Calculated properties

MgSc$_3$Pt$_2$ [#26], substitutional titanium on the scandium site (site 1 of 3), 1 of 12 replaced
functional: DFT-r2SCAN
density of states within about 0.4 eV of the Fermi level: 0.757 states/eV per atom